DFT results

PbHo2Te4 (space group P2/m) | r2SCAN | bulk elastic modulus 36 GPa